DFT results

## monoclinic HfO2 (P21/c), interstitial N, net spin 1 μB at charge 0 and 0 μB at charge -1
DD-r2SCAN results
ΔQ (0/-1): 4.01 amu^½ Å
largest atom displacement on changing charge state, 0/-1: 0.40 Å

## diamond cubic Si (Fd-3m), Co on Si's site, charge 0, spin 1/2, about C3v symmetry, nucleus: Si with 4 Si at 2.36 to 2.38 Å, 5.92 Å from the atom with the most spin, mean of 6 alike
PBEsol on HSE06 geometries results
remark: not fully relaxed; another electronic state than HSE06's; may be spin-contaminated; the isotropic part lacks core polarization
Si-29 contact hyperfine constant: 0.54 MHz
anisotropic ²⁹Si hyperfine constant b (A∥ = a + 2b): 0.29 MHz

## SiClN(C(CH₃)(NCH(CH₃)₂))(CH(CH₃)₂)* → SiN(C(CH₃)(NCH(CH₃)₂))(CH(CH₃)₂)* + Cl* on Si-terminated CoSi₂(111)
rev-vdW-DF2 results
remark: this method missed its lab check; the saddle is mainly another motion than the bond's breaking
activation barrier relative to the adsorbed reactant: 0.80 eV

## amorphous InGaZnO₄ (6.9 OH/nm²), etch step HBr(g) → Br (on 1 Ga) + H (on 1 O) (HBr splitting its H-Br bond, starting over Zn and O), lateral cell area of 1.16 nm²
HSE06-D3(BJ)//r2SCAN+rVV10 results
remark: not checked against measurements; one patch of a glass that a learned potential made; the surface is metastable, as it has a lower form
energy of reaction, separated reactants to product: -1.26 eV

## the reaction SiCl3* → SiCl2* + Cl* on Ru/Si-terminated CsCl-type RuSi(110)
rev-vdW-DF2 results
remark: not checked against measurements
energy change of the surface reaction, each species adsorbed on its own: 0.38 eV

## the reaction RuO4* → RuO3* + O* on Al-terminated RuAl(100) precovered with 22.3 Ru per nm², 1.07 nm² cell
rev-vdW-DF2 results
remark: the surface itself rearranges; the layer rearranges into a lower form than its reference; the layer is metastable
d(Ru–O) at the transition state for the bond being cleaved: 2.91 Å
ν‡ (magnitude of the imaginary frequency, fixed slab): 163 cm⁻¹
Bader charge on the adsorbate in the transition state (net): -1.90 e
change in forward activation energy on including zero-point energy: -0.04 eV

## OH-terminated amorphous SiO₂ (4.1 OH nm⁻²), reaction [C2H3O2]* + Ru(EtCp)(dmpd) → dmpd* + [C2H3O2]Ru(EtCp)* (Ru(EtCp)(dmpd) = (2,4-dimethylpentadienyl)(ethylcyclopentadienyl)ruthenium) at a full inhibitor layer of acetic acid (bound by AcOH + OH* → C2H3O2* + H2O; 3.4 per nm²), lateral cell area: 1.45 nm²
r2SCAN+rVV10 results
remark: not checked against measurements; a higher saddle may lie on the way; crowded by its periodic images; from a constrained structure, not a true saddle; one patch of a glass that a learned potential made; the slab has a lower form
Ea from the adsorbed state: 3.01 eV

## indium gallium oxide (amorphous, 3 In per 1 Ga), nearest metal to an H on metal at an O vacancy holding one H (charge +1)
r2SCAN ΔSCF results
remark: not checked against measurements; a learned potential made the glass; some sites include a lasting rearrangement of the glass
intersite spread in the chemical shift of the In 3d photoelectron binding energy (1σ, restricted to the 5 sites where that atom is In): 0.11 eV

## SiCl₃N(CH₃)₂ adsorbed at the Ni-terminated (100) face of δ-Ni₂Si, with axes b < a < c
detailed balance with unit sticking on r2SCAN+rVV10//rev-vdW-DF2 results
remark: the same calculation in rev-vdW-DF2 missed its lab check on binding energies
lg(k_des/s⁻¹) at T = 200 °C: 1.5
lg(k_des/s⁻¹) at T = 300 °C: 4.4
lg(k_des/s⁻¹) at T = 400 °C: 6.5

## one neon atom on suspended defect-free monolayer 1H-TaS₂
transition-state theory on rev-vdW-DF2 results
remark: not checked against measurements; rough, by a factor of ten or more; no tunnelling
base-10 logarithm of the membrane-crossing rate per opening in s⁻¹ from the gas phase at 1 bar and 25 °C: -86.5
log10(A/s⁻¹) for barrier crossing through the sheet, per pore, from the gas at 1 bar and 25 °C: 5.4
base-10 logarithm of the membrane-crossing rate per opening in s⁻¹ from the gas phase at 1 bar and 400 °C: -35.0
log10(A/s⁻¹) for barrier crossing through the sheet, per pore, from the gas at 1 bar and 400 °C: 5.7

## bare Cu(111), reaction Hf(NMe2)4 → C8H23HfN4* + H* (by C-H scission; Hf(NMe2)4 = tetrakis(dimethylamido)hafnium) at a full inhibitor layer of hexafluoroacetylacetone (enol) (bound by Hhfac → C5HO2F6* + ½ H2; 2.7 per nm²), less one molecule per cell,, 1.48 nm² cell, gas at 10 Pa
transition-state theory on rev-vdW-DF2//r2SCAN+rVV10 results
remark: not checked against measurements; an unconfirmed saddle; the inhibitors move aside, over an unknown barrier; with estimated vibrations
Arrhenius activation energy of the reaction from the adsorbed state at 250 °C: 0.49 eV
log10 of the forward rate constant from the adsorbed state (s⁻¹) at 250 °C: 5.2
log10 of the probability of reaction per gas-surface collision at 250 °C: -6.7

## Ru(0001) (clean surface), Al atom (in CH3Al; bonded to C, and to 3 Ru of the surface) of reacted AlMe2Cl (split into CH3Al (on Ru), CH3 (on Ru) and Cl (on Ru)), adsorbate coverage of 0.99 per nm²
r2SCAN ΔSCF on r2SCAN+rVV10 geometries results
remark: its lab check passed, but had no case like this; its calibration, in a metal, may not carry over; other products may be lower
EB(Al 2p3/2) (EF = 0, calibrated to one experimental line): 72.16 eV